Computed values

amorphous InGaZnO4 (cooled at 270 K/ps), O atom (bonded to 2 In and 2 Ga; 2.65 Å from the defect) at an O vacancy holding two H (charge 0; as two H on metals; the missing O was bonded to 2 In and 2 Ga; nearest metals Ga at 1.8 Å, In at 2.1 Å, Ga at 2.4 Å, In at 2.5 Å and In at 3.6 Å)
functional: DFT (r2SCAN)
remark: not checked against measurements; a learned potential made the glass; with the core hole its sign may differ
initial-state O 1s binding-energy shift (relative to its element's mean in the defect-free film): 0.60 eV
initial-state O 1s binding-energy shift (relative to the same atom without the defect): 0.31 eV

amorphous In-Ga-Zn oxide (In:Ga:Zn = 4:2:3), O atom (bonded to 1 Ga and 3 Zn; 2.63 Å from the defect) at an O vacancy (charge 0; the missing O was bonded to 2 In and 2 Zn; nearest metals In at 1.7 Å, In at 2.2 Å, Zn at 2.2 Å, Zn at 2.6 Å and In at 3.4 Å)
functional: DFT (r2SCAN)
remark: not checked against measurements; a learned potential made the glass; with the core hole its sign may differ
initial-state O 1s binding-energy shift (relative to its element's mean in the defect-free film): 0.53 eV
initial-state O 1s binding-energy shift (relative to the same atom without the defect): 0.40 eV

amorphous gallium zinc oxide with an atomic Ga:Zn ratio of 1:1, O atom (bonded to 1 Ga and 2 Zn; 3.70 Å from the defect) at an O vacancy holding one H (charge -1; as H on metal; the missing O was bonded to 2 Ga and 2 Zn; nearest metals Ga at 1.5 Å, Ga at 1.6 Å, Zn at 1.9 Å, Zn at 2.4 Å and Zn at 2.9 Å)
functional: DFT (r2SCAN)
remark: not checked against measurements; a learned potential made the glass; metals trap two of the electrons, and in HSE06 such forms are almost never as stable as charge +1; without the cell's charged background, about 0.2 eV higher per unit of positive charge; with the core hole its sign may differ
initial-state O 1s binding-energy shift (relative to its element's mean in the defect-free film): 0.23 eV
initial-state O 1s binding-energy shift (relative to the same atom without the defect): 0.05 eV

amorphous indium gallium zinc oxide with an atomic ratio of In:Ga:Zn = 10:1:1, O atom (bonded to 3 In and 1 Ga; 2.84 Å from the defect) at interstitial H (charge +1; as a hydroxyl; nearest metals In at 2.6 Å, In at 2.6 Å, Ga at 2.7 Å, In at 3.1 Å and Zn at 3.2 Å)
functional: DFT (r2SCAN)
remark: not checked against measurements; a learned potential made the glass; without the cell's charged background, about 0.2 eV higher per unit of positive charge; with the core hole its sign may differ
initial-state O 1s binding-energy shift (relative to its element's mean in the defect-free film): 0.16 eV
initial-state O 1s binding-energy shift (relative to the same atom without the defect): 0.11 eV

amorphous indium zinc oxide with an atomic In:Zn ratio of 1:1, O atom (bonded to 1 In and 3 Zn; 3.10 Å from the defect) at interstitial H (charge -1; as a hydroxyl; nearest metals In at 2.6 Å, In at 2.6 Å, Zn at 2.7 Å, In at 2.7 Å and In at 2.9 Å)
functional: DFT (r2SCAN)
remark: not checked against measurements; a learned potential made the glass; it may ionize in a larger cell; metals trap two of the electrons, and in HSE06 such forms are almost never as stable as charge +1; without the cell's charged background, about 0.2 eV higher per unit of positive charge; with the core hole its sign may differ
initial-state O 1s binding-energy shift (relative to its element's mean in the defect-free film): -0.42 eV
initial-state O 1s binding-energy shift (relative to the same atom without the defect): -0.03 eV

amorphous Ga-Zn oxide (Ga:Zn = 5:1), O atom (bonded to 3 Ga; 3.68 Å from the defect) at an O vacancy holding one H (charge +1; as H on metal; the missing O was bonded to 2 Ga and 2 Zn; nearest metals Ga at 1.9 Å, Zn at 2.0 Å, Zn at 2.3 Å, Ga at 2.4 Å and Ga at 3.2 Å)
functional: DFT (r2SCAN)
remark: not checked against measurements; a learned potential made the glass; without the cell's charged background, about 0.2 eV higher per unit of positive charge; with the core hole its sign may differ
initial-state O 1s binding-energy shift (relative to its element's mean in the defect-free film): -0.20 eV
initial-state O 1s binding-energy shift (relative to the same atom without the defect): 0.04 eV

amorphous In-Ga-Zn oxide (In:Ga:Zn = 4:1:1), O atom (bonded to 3 In; 2.66 Å from the defect) at an O vacancy (charge 0; the missing O was bonded to 3 In and 1 Zn; nearest metals In at 1.7 Å, In at 2.1 Å, Zn at 2.3 Å, In at 2.4 Å and Zn at 3.3 Å)
functional: DFT (r2SCAN)
remark: not checked against measurements; a learned potential made the glass; it may ionize in a larger cell; with the core hole its sign may differ
initial-state O 1s binding-energy shift (relative to its element's mean in the defect-free film): 0.37 eV
initial-state O 1s binding-energy shift (relative to the same atom without the defect): 0.26 eV

amorphous In-Ga-Zn oxide (In:Ga:Zn = 3:1:2), O atom (bonded to 3 In and 1 Ga; 3.64 Å from the defect) at an O vacancy (charge 0; the missing O was bonded to 2 In and 1 Ga; nearest metals In at 1.5 Å, In at 1.6 Å, Ga at 2.9 Å, Ga at 3.1 Å and In at 3.4 Å)
functional: DFT (r2SCAN)
remark: not checked against measurements; a learned potential made the glass; it may ionize in a larger cell; includes a lasting rearrangement of the glass; with the core hole its sign may differ
initial-state O 1s binding-energy shift (relative to its element's mean in the defect-free film): 0.12 eV
initial-state O 1s binding-energy shift (relative to the same atom without the defect): -0.29 eV

amorphous indium zinc oxide with an atomic In:Zn ratio of 1:3, O atom (bonded to 2 In and 1 Zn; to 2 In and 2 Zn without the defect; 2.58 Å from the defect) at an O vacancy holding two H (charge 0; as two H on metals; the missing O was bonded to 2 In and 2 Zn; nearest metals Zn at 1.9 Å, Zn at 2.3 Å, In at 2.4 Å, In at 2.6 Å and Zn at 2.7 Å)
functional: DFT (r2SCAN)
remark: not checked against measurements; a learned potential made the glass; includes a lasting rearrangement of the glass; with the core hole its sign may differ
initial-state O 1s binding-energy shift (relative to its element's mean in the defect-free film): -0.05 eV
initial-state O 1s binding-energy shift (relative to the same atom without the defect): -0.14 eV

amorphous In-Ga-Zn oxide (In:Ga:Zn = 1:3:2), O atom (bonded to 1 In and 2 Ga; 2.46 Å from the defect) at an O vacancy (charge 0; the missing O was bonded to 1 In and 3 Ga; nearest metals Ga at 1.4 Å, Ga at 1.5 Å, Ga at 2.4 Å, In at 2.4 Å and Ga at 3.2 Å)
functional: DFT (r2SCAN)
remark: not checked against measurements; a learned potential made the glass; with the core hole its sign may differ
initial-state O 1s binding-energy shift (relative to its element's mean in the defect-free film): 0.12 eV
initial-state O 1s binding-energy shift (relative to the same atom without the defect): 0.20 eV

amorphous indium gallium zinc oxide with an atomic ratio of In:Ga:Zn = 5:1:3, O atom (bonded to 2 In and 2 Zn; 3.12 Å from the defect) at interstitial H (charge +1; as a hydroxyl; nearest metals In at 2.5 Å, In at 2.7 Å, Zn at 2.8 Å, In at 2.9 Å and In at 3.0 Å)
functional: DFT (r2SCAN)
remark: not checked against measurements; a learned potential made the glass; without the cell's charged background, about 0.2 eV higher per unit of positive charge; with the core hole its sign may differ
initial-state O 1s binding-energy shift (relative to its element's mean in the defect-free film): 0.40 eV
initial-state O 1s binding-energy shift (relative to the same atom without the defect): 0.15 eV

amorphous indium gallium oxide with an atomic In:Ga ratio of 1:5, O atom (bonded to 1 In and 2 Ga; 2.83 Å from the defect) at an O vacancy holding one H (charge -1; as H on metal; the missing O was bonded to 3 Ga; nearest metals Ga at 1.6 Å, In at 1.8 Å, Ga at 2.1 Å, Ga at 3.1 Å and Ga at 3.4 Å)
functional: DFT (r2SCAN)
remark: not checked against measurements; a learned potential made the glass; metals trap two of the electrons, and in HSE06 such forms are almost never as stable as charge +1; without the cell's charged background, about 0.2 eV higher per unit of positive charge; with the core hole its sign may differ
initial-state O 1s binding-energy shift (relative to its element's mean in the defect-free film): -0.92 eV
initial-state O 1s binding-energy shift (relative to the same atom without the defect): -0.85 eV

amorphous indium gallium zinc oxide with an atomic ratio of In:Ga:Zn = 2:2:1, O atom (bonded to 1 Ga and 2 Zn; 3.21 Å from the defect) at interstitial H (charge -1; as H on metal; nearest metals Zn at 1.8 Å, In at 1.8 Å, Ga at 2.5 Å, Ga at 3.1 Å and In at 3.2 Å)
functional: DFT (r2SCAN)
remark: not checked against measurements; a learned potential made the glass; usually not the lowest form at this charge; without the cell's charged background, about 0.2 eV higher per unit of positive charge; with the core hole its sign may differ
initial-state O 1s binding-energy shift (relative to its element's mean in the defect-free film): -0.31 eV
initial-state O 1s binding-energy shift (relative to the same atom without the defect): -0.12 eV

amorphous indium gallium oxide with an atomic In:Ga ratio of 1:2, O atom (bonded to 2 In and 2 Ga; 3.01 Å from the defect) at an O vacancy (charge +2; the missing O was bonded to 1 In and 2 Ga; nearest metals Ga at 1.8 Å, Ga at 2.2 Å, In at 2.7 Å, Ga at 3.5 Å and Ga at 3.5 Å)
functional: DFT (r2SCAN)
remark: not checked against measurements; a learned potential made the glass; includes a lasting rearrangement of the glass; without the cell's charged background, about 0.2 eV higher per unit of positive charge; with the core hole its sign may differ
initial-state O 1s binding-energy shift (relative to its element's mean in the defect-free film): 0.37 eV
initial-state O 1s binding-energy shift (relative to the same atom without the defect): 0.01 eV

amorphous indium gallium zinc oxide with an atomic ratio of In:Ga:Zn = 1:1:2, O atom (bonded to 1 In and 3 Zn; 2.95 Å from the defect) at an O vacancy (charge +2; the missing O was bonded to 2 In and 2 Zn; nearest metals Zn at 2.1 Å, In at 2.1 Å, In at 2.5 Å, Zn at 2.7 Å and Zn at 3.3 Å)
functional: DFT (r2SCAN)
remark: not checked against measurements; a learned potential made the glass; without the cell's charged background, about 0.2 eV higher per unit of positive charge; with the core hole its sign may differ
initial-state O 1s binding-energy shift (relative to its element's mean in the defect-free film): 0.28 eV
initial-state O 1s binding-energy shift (relative to the same atom without the defect): 0.27 eV

amorphous indium gallium zinc oxide with an atomic ratio of In:Ga:Zn = 2:1:3, O atom (bonded to 3 Zn; 1.40 Å from the defect) at interstitial H (charge -1; as a hydroxyl; nearest metals Zn at 2.4 Å, Zn at 2.5 Å, In at 2.6 Å, In at 2.6 Å and In at 2.7 Å)
functional: DFT (r2SCAN)
remark: not checked against measurements; a learned potential made the glass; metals trap two of the electrons, and in HSE06 such forms are almost never as stable as charge +1; includes a lasting rearrangement of the glass; without the cell's charged background, about 0.2 eV higher per unit of positive charge; with the core hole its sign may differ
initial-state O 1s binding-energy shift (relative to its element's mean in the defect-free film): -0.26 eV
initial-state O 1s binding-energy shift (relative to the same atom without the defect): -0.11 eV

amorphous indium gallium zinc oxide with an atomic ratio of In:Ga:Zn = 1:2:1, O atom (bonded to 1 In and 2 Ga; 3.06 Å from the defect) at an O vacancy (charge 0; the missing O was bonded to 1 In and 2 Ga; nearest metals In at 1.6 Å, Ga at 1.7 Å, Ga at 2.9 Å, In at 3.1 Å and Zn at 3.4 Å)
functional: DFT (r2SCAN)
remark: not checked against measurements; a learned potential made the glass; includes a lasting rearrangement of the glass; with the core hole its sign may differ
initial-state O 1s binding-energy shift (relative to its element's mean in the defect-free film): 0.09 eV
initial-state O 1s binding-energy shift (relative to the same atom without the defect): -0.27 eV